monoclinic PbAtI in Cm, #8 by DFT (LDA) → volume 40.4 Å³ per atom
tetragonal Mg2GeSe4 in I-42m, #121 by DFT-PBEsol → volume 27.1 Å³ per atom